formula  system  theory  remark  result
Si(111), with one H on each top Si atom  etch step (*Si)SiH2Cl + H2O(g) → *SiH + SiH2Cl(OH)(g) (H2O breaking the last Si-Si back bond), 1.15 nm² cell  transition-state theory on r²SCAN+rVV10  this method missed its lab check on barriers  base-10 logarithm of the forward rate per unoccupied site in s⁻¹, from the gas at 1 Torr, 25 °C -16.0; base-10 logarithm of the forward rate per unoccupied site in s⁻¹, from the gas at 1 Torr, 250 °C -8.2; base-10 logarithm of the forward rate per unoccupied site in s⁻¹, from the gas at 1 Torr, 600 °C -3.9; log10 of the rate constant (s⁻¹) from the adsorbed state at 25 °C -9.7; log10 of the rate constant (s⁻¹) from the adsorbed state at 250 °C -0.9
geminal-silanol-terminated α-quartz SiO2(0001) (9.7 OH nm⁻²)  etch step (*O)2SiF2 + Cl2(g) → (*O)SiClF2 + *OCl (Cl2 breaking the Si-O back bond), 1.44 nm² surface cell  transition-state theory on r²SCAN+rVV10  this method missed its lab check on barriers; a lower path may exist  log10 of the forward rate per vacant site (s⁻¹) from the gas at a reactant partial pressure of 1 Torr and 25 °C -39.2; log10 of the forward rate per vacant site (s⁻¹) from the gas at a reactant partial pressure of 1 Torr and 250 °C -21.6; log10 of the forward rate per vacant site (s⁻¹) from the gas at a reactant partial pressure of 1 Torr and 600 °C -12.1; log10 of the rate constant in s⁻¹ for reaction from the adsorbed state at 25 °C -35.2; log10 of the rate constant in s⁻¹ for reaction from the adsorbed state at 250 °C -15.3; log10 of the rate constant in s⁻¹ for reaction from the adsorbed state at 600 °C -4.7